## α-cristobalite SiO2(101) with 4.9 single silanols per nm², band of the Si-O stretch of OH bonded to Hf and Si (one mode per cell) at the reacting site after the step O-HfI3* + NH3 → O-HfI2(NH2)* + HI (earlier: HfI4 binds at O-H and loses I as HI), 1.6 nm² cell
r²SCAN+rVV10 results
remark: not checked against measurements; the product may have lower forms
infrared intensity I$_{⊥}$ (per cell, field perpendicular to the surface plane): 61 km/mol